Simulation summary

We ran PBEsol on HSE06 geometries on Cd on a lattice site (CdSi) in elemental silicon (charge -1, spin 1/2, about Cs symmetry, nucleus: Si with 3 Si at 2.32 to 2.35 Å and 1 Cd at 2.49 Å, 4.07 Å from the atom with the most spin, mean of 2 alike) (remark: sensitive to the k-mesh) and found that its net unpaired spin inside the atomic Voronoi polyhedron is 0.041 electrons.